Computed values

- CuHf<sub>6</sub>Zn<sub>5</sub> (C2/m, #12), substitutional Ga impurity at the Zn site (site 1 of 3), 1 in every 10 substituted: hybrid DFT (HSE06) DOS within ~0.4 eV of E<sub>F</sub> 0.378 states/eV per atom